Q: What does HSE06 with spin-orbit coupling give for orthorhombic Cs2Te2O5 [Imm2]?
A: The αR (CBM, HSE06) is 0.49 eV Å, the proportion of conduction band edge spin polarization along one axis, HSE06 hybrid functional is 100 %, the overall single-axis fraction of the CBM spin texture (HSE06) is 100 %, the ΔE_valley (VBM, HSE06) is 0.000 meV and the HSE06 lowest direct band gap minus fundamental band gap, both including spin–orbit coupling is 0.00 eV.

Task: estimate the HSE06 with spin-orbit coupling result for Li15(N3)Te7 [Cm].
Answer: αR (CBM, HSE06) 0.01 eV Å, ΔE_valley (VBM, HSE06) 0.000 meV and HSE06 lowest direct band gap minus fundamental band gap, both including spin–orbit coupling 0.00 eV

Q: What does HSE06 with spin-orbit coupling give for monoclinic La4BiO9S3H [Pm]?
A: The αR (CBM, HSE06) is 1.73 eV Å, the proportion of conduction band edge spin polarization along one axis, HSE06 hybrid functional is 98 %, the overall single-axis fraction of the CBM spin texture (HSE06) is 97 %, the ΔE_valley (VBM, HSE06) is 0.000 meV and the HSE06 lowest direct band gap minus fundamental band gap, both including spin–orbit coupling is 0.00 eV.

Task: estimate the HSE06 with spin-orbit coupling result for orthorhombic CdBa2As2 [Cmc21].
Answer: αR (CBM, HSE06) 0.08 eV Å, αR (VBM, HSE06) 0.10 eV Å, overall single-axis fraction of the CBM spin texture (HSE06) 51 %, HSE06 lowest direct band gap minus fundamental band gap, both including spin–orbit coupling 0.00 eV, HSE06-calculated overall uniaxial share of spin polarisation at the valence band edge 50 % and ΔE_valley (VBM, HSE06) 0.000 meV

Task: estimate the HSE06 with spin-orbit coupling result for TlSnTeCl [R3m].
Answer: αR (CBM, HSE06) 0.28 eV Å, proportion of conduction band edge spin polarization along one axis, HSE06 hybrid functional 96 %, overall single-axis fraction of the CBM spin texture (HSE06) 96 %, ΔE_valley (VBM, HSE06) 0.000 meV and HSE06 lowest direct band gap minus fundamental band gap, both including spin–orbit coupling 0.16 eV

Task: estimate the HSE06 with spin-orbit coupling result for triclinic Tl2Te3P2F12 [P1].
Answer: αR (CBM, HSE06) 0.70 eV Å, proportion of conduction band edge spin polarization along one axis, HSE06 hybrid functional 99 %, overall single-axis fraction of the CBM spin texture (HSE06) 97 %, ΔE_valley (VBM, HSE06) 0.000 meV and HSE06 lowest direct band gap minus fundamental band gap, both including spin–orbit coupling 0.21 eV

Task: estimate the HSE06 with spin-orbit coupling result for tetragonal SnTl4Te2Se [I4cm].
Answer: αR (CBM, HSE06) 0.08 eV Å, proportion of conduction band edge spin polarization along one axis, HSE06 hybrid functional 50 %, overall single-axis fraction of the CBM spin texture (HSE06) 50 %, ΔE_valley (VBM, HSE06) 0.000 meV and HSE06 lowest direct band gap minus fundamental band gap, both including spin–orbit coupling 0.00 eV